BaYPt2 intermetallic (Amm2, orthorhombic) by DFT-PBEsol -> lowest ω_opt(Γ) (< 0 if imaginary) 56.73 cm^-1
Sn7S2Se2Te3 (C2/m, monoclinic) by MACE-MPA-0 (machine-learned potential) -> lowest ω_opt(Γ) (< 0 if imaginary) -25.56 cm^-1
Zr3C2 (zirconium carbide) (P-3m1, trigonal), (11-20) biaxial strain, ε = +0.75% by DFT-r2SCAN -> lowest ω_opt(Γ) (< 0 if imaginary) 117.1 cm^-1
Ag2ZnSiSSe3 (Cm) by DFT-HSE06 -> lowest ω_opt(Γ) (< 0 if imaginary) 45.32 cm^-1
Ba3Zr2SnO9 (barium zirconium tin oxide) (P-3m1, trigonal) by DFT-r2SCAN -> lowest ω_opt(Γ) (< 0 if imaginary) 93.25 cm^-1, κ_l,avg (300 K) 7.101 W m-1 K-1, lattice contribution to the thermal conductivity normal to the c axis at 300 K 7.051 W m-1 K-1, c-axis κ_lat at 300 K 7.200 W m-1 K-1, mean phonon thermal conductivity κ_ph at 300 K, excluding phonon-isotope scattering 7.155 W m-1 K-1
inverse perovskite Sc3InN by MACE-MPA-0 (machine-learned potential) -> lowest ω_opt(Γ) (< 0 if imaginary) 137.1 cm^-1
LiCuGa2Se4 (lithium copper gallium selenide) (I-42m, tetragonal), keeping the LiCuAl2Se4 lattice by DFT-PBEsol -> lowest ω_opt(Γ) (< 0 if imaginary) 65.54 cm^-1
Ga5PAs4 (I-4m2, tetragonal), ε_biax = +1.6% in the (001) plane, all other strains zero by PET-MAD-S 1.6 (machine-learned potential) -> lowest ω_opt(Γ) (< 0 if imaginary) 62.86 cm^-1